First-principles data

When Mg$_4$Pt$_2$GaSn (P$\bar{6}$m2) (ε_[1$\bar{1}$00] = +1%, uniaxial) is calculated with r²SCAN, the lattice constant a is 4.517 Å, the lattice constant c is 8.528 Å, the density is 7.507 g/cm³, the mean distance to the nearest neighbour is 2.677 Å, the shortest distance from Pt to its first shell of neighbours is 2.590 Å and the longest distance from Pt to its first shell of neighbours is 3.052 Å. When SrMnIrAs$_2$ (F222) is calculated with PBEsol, the lattice constant a is 5.596 Å, the lattice constant b is 5.598 Å, the lattice constant c is 12.28 Å, the density is 8.366 g/cm³, the mean distance to the nearest neighbour is 2.599 Å and the shortest distance from Ir to its first shell of neighbours is 2.437 Å. We ran r²SCAN on Hf2Pd3Au4 (C2/m) (+0.8% uniaxial strain along [010]) and found that its lattice constant a is 9.316 Å, its lattice constant b is 4.029 Å, its lattice constant c is 8.699 Å, its density is 15.95 g/cm³, its mean distance to the nearest neighbour is 2.805 Å and its shortest distance from Pd to its first shell of neighbours is 2.755 Å. We ran r2SCAN+D3(BJ) on mercurous fluoride (I4/mmm) and found that its lattice constant a is 3.610 Å, its lattice constant c is 11.07 Å, its density is 10.11 g/cm³, its mean distance to the nearest neighbour is 2.177 Å and its shortest distance from Hg to another atom is 2.177 Å. When HgF (I4/mmm) is measured, a = 3.66, c = 10.9 Å (calomel type (D3_1)) and the density is 8.73 g/cm³ (288 K).